DFT results

TlCuGa2O4 (C2) | HSE06+D3 | theoretical band gap: 2.97 eV
farringtonite Mg3(PO4)2 (P2_1/c) | DD-r²SCANH | theoretical band gap: 9.79 eV